First-principles data

formula, space group, theory, ΔHf [eV per atom]
SrCaCdBr6, No. 163, r²SCAN+rVV10, -1.89
La3Ir2, No. 164, DFT-r2SCAN, -0.71